DFT results

According to r2SCAN, an O atom (bonded to 3 Ga; 2.21 Å from the defect) at an O vacancy holding one H (charge -1; as H on metal; the missing O was bonded to 1 In, 1 Ga and 2 Zn; nearest metals Ga at 1.2 Å, Ga at 1.7 Å, Ga at 2.8 Å, Zn at 3.0 Å and In at 3.3 Å) in amorphous InGaZnO4 (cooled at 3 K/ps) (remark: such values missed their lab check; a learned potential made the glass; it may ionize in a larger cell; metals trap two of the electrons, and in HSE06 such forms are almost never as stable as charge +1) has a quadrupole coupling C_Q of ¹⁷O of 5.78 MHz and a field-gradient asymmetry η of 0.26.